According to r²SCAN+rVV10, Cs2CeBr6 (P-31m) has a net magnetic moment of 0.00 μB/atom.
According to r²SCAN+rVV10, tetragonal GaLiO2 (P-4m2) has a net magnetic moment of 0.00 μB/atom.
According to DFT-PBEsol, hexagonal AuHf2C (P63/mmc) has a net magnetic moment of 0.00 μB/atom.
According to r²SCAN+rVV10, orthorhombic KI3Cl2 (Cmcm) has a net magnetic moment of 0.00 μB/atom.